DFT results

LiCa7Lu2BiS4F16 in I4mm
functional: r2SCAN+rVV10
enthalpy of formation: -3.64 eV atom⁻¹

Sc2FeC2 in I4/mmm
functional: DFT-r2SCAN
enthalpy of formation: -0.36 eV atom⁻¹

KBa4Bi3O in I4/mcm
functional: DFT-r2SCAN
enthalpy of formation: -1.48 eV atom⁻¹

Ti3SnO8 in Immm, no. 71
functional: r2SCAN+rVV10
enthalpy of formation: -2.99 eV atom⁻¹

ZnPtO2 in P-4m2, no. 115
functional: DFT-HSE06
enthalpy of formation: -0.94 eV atom⁻¹

Cu2GeO3 in Pmmn, no. 59
functional: r2SCAN+U+rVV10
enthalpy of formation: -1.06 eV atom⁻¹

BaCrTeO6 in C2
functional: DFT-r2SCAN
enthalpy of formation: -2.05 eV atom⁻¹

TiW2Tc in F-43m, no. 216
functional: DFT-r2SCAN
enthalpy of formation: -0.23 eV atom⁻¹

CsK8Br in I4/mmm, no. 139
functional: optB86b-vdW
enthalpy of formation: -0.35 eV atom⁻¹

CdZnAs2 in Pca21
functional: r2SCAN+rVV10
enthalpy of formation: -0.15 eV atom⁻¹

LiCuSb2Te4 in R3m, no. 160
functional: DFT-r2SCAN
enthalpy of formation: -0.28 eV atom⁻¹

Cs4TeI2 in Cmmm, no. 65
functional: DFT-r2SCAN
enthalpy of formation: -1.48 eV atom⁻¹